LaZrPd2 (space group P4/mmm) was studied in DFT-PBEsol, where its ρλ figure of merit for c-axis transport equals 11.66 10⁻¹⁶ Ω m².
Ag3As11 (space group Cm, no. 8) (biaxially strained by -2% in the (001) plane) was studied in MACE-MPA-0 (machine-learned potential), where its lowest optical phonon frequency at Γ (imaginary shown as negative) equals 37.42 cm^-1.